First-principles data

O₉Pb₃SnTi₂ (Cm, no. 8), -1.5% uniaxial strain along [001]; r2SCAN (remark: doubtful); mean electron mass: 1.44 electron masses
PuSi (Fm3̄m, no. 225); r2SCAN (remark: not the ground state; doubtful); shear modulus (Hill average): 15.61 GPa; Young's modulus (Hill average): 41.93 GPa; Poisson's ratio (Hill average): 0.343
CaCd (Pnma, no. 62), on the lattice of CaZn; r2SCAN+D4; density of states within about 0.2 eV of the Fermi level: 0.709 states/eV per atom
Cr2Ge4SeTe5 (C2/m); HSE06; net moment: 0.68 μB per atom
BaMgCu (P4/nmm); PBEsol; energy of formation: -0.01 eV per atom
Ag₂AuSe₂ (C2/m, no. 12); PET-OMat-S (machine-learned potential) (remark: doubtful: it relaxed to a cell whose proportions differ from the given one's by over 8%); volume: 26.6 Å³ per atom
PdAu5Cu4 (Cmmm); r2SCAN; volume: 14.9 Å³ per atom
W4Ge3Si5 (Cm), +1.2% biaxial strain in the (010) plane; AM05; density of states within about 0.4 eV of the Fermi level: 0.190 states/eV per atom; energy relative to the unstrained cell: 7.162 meV/atom; mean in-plane stress, positive in tension: 6.294 GPa
Cd₅Hg₃Se₆Te₂ (R3m, no. 160), -0.75% uniaxial strain along [1-100]; r2SCAN; lattice constant a: 4.408 Å; lattice constant c: 86.71 Å; density: 6.426 g/cm³; mean distance to the nearest neighbour: 2.688 Å; longest distance from Te to its first shell of neighbours: 2.836 Å; mean transverse strain: 0.278 %
Co₃Cu₃Sn₂ (Pm, no. 6); MACE-MPA-0 (machine-learned potential) (remark: doubtful: it relaxed to a cell whose proportions differ from the given one's by over 8%); lowest optical phonon at the zone centre (negative if imaginary): 44.17 cm⁻¹
Au₅Pd (P4/mmm, no. 123); PET-OMat-S (machine-learned potential); shear modulus (Hill average): 16.26 GPa; Young's modulus (Hill average): 46.97 GPa; elastic constant C11: 151.4 GPa; elastic constant C12: 129.4 GPa; elastic constant C13: 138.3 GPa; elastic constant C33: 152.5 GPa
Co₆NiPd (Pm, no. 6), Pm order with 56% unlike pairs; r2SCAN; energy of formation: 0.02 eV per atom
ordered Hf₀.₅Zr₀.₅In₃ (I4mm, no. 107); r2SCAN; volume: 22.2 Å³ per atom
GaIn₂SSe₂ (P3m1, no. 156), at 1.5 GPa; rev-vdW-DF2; hole mass (harmonic mean over directions): 0.117 m_e
B₃MoV (C2/m, no. 12); HSE12s; density of states within about 0.4 eV of the Fermi level: 0.291 states/eV per atom
C₂H₄N₄ (P2₁/c, no. 14); HSE06+D3(BJ); computed band gap: 6.15 eV
O₂SbY₂ (I4/mmm, no. 139); HSE06; density of states within about 0.2 eV of the Fermi level: 0.105 states/eV per atom
BiCu₂O₂Se₂Y (Cmm2, no. 35), Cmm2 order; SevenNet-0 (machine-learned potential); energy of formation: -1.32 eV per atom
Ge₂Sc (Cmcm, no. 63), -2.4% biaxial strain in the (001) plane; PBEsol; volume: 17.2 Å³ per atom
PbB2ZrO6 (R-3); PBEsol; static permittivity: 22.7
AgRuW₂ (P4/mmm, no. 123); SCAN; density of states within about 0.2 eV of the Fermi level: 0.518 states/eV per atom; mean Fermi velocity: 5.154 10⁵ m/s
HgAlBr4 (P-1); GW (G0W0 from r2SCAN); computed smallest direct gap: 4.466 eV
ZrTi2NiSi4 (Pm), -1.2% biaxial strain in the (001) plane; PBEsol; longest distance from Si to its first shell of neighbours: 2.749 Å; strain normal to the (001) plane: 2.235 %
B₂In₂PSb₃ (P4̄m2, no. 115); TPSS; density of states within about 0.2 eV of the Fermi level: 0.083 states/eV per atom
CaZn (Cmcm, no. 63); MS2 (remark: doubtful); mean Fermi velocity: 4.972 10⁵ m/s
PbSnSTe (P21/m); PET-OMAD-S (machine-learned potential) (remark: without LO-TO splitting); top optical phonon: 160 cm⁻¹
Pb3GeSe4 (I4/mmm); GW (G0W0 from r2SCAN); computed smallest direct gap: 0.703 eV; median energy of the optical transitions: 2.933 eV
B1 PbS, -0.5% biaxial strain in the (110) plane; r2SCAN; lowest optical phonon at the zone centre (negative if imaginary): 44.94 cm⁻¹
Cd2Pb2SeTe3 (Amm2); MACE-MPA-0 (machine-learned potential); lowest optical phonon at the zone centre (negative if imaginary): 18.44 cm⁻¹
Al₂NiPt (Fm3̄m, no. 225); r2SCAN; lattice constant a: 5.946 Å; density: 9.726 g/cm³; mean distance to the nearest neighbour: 2.574 Å; shortest distance from Pt to another atom: 2.574 Å
BaMoSe₃ (P6₃/mmc, no. 194); PET-OMat-S (machine-learned potential); elastic constant C44: 4.23 GPa; Poisson's ratio (Hill average): 0.385
Ga₂Ni₂Pb (P6₃/mmc, no. 194); r2SCAN; computed band gap: 0.00 eV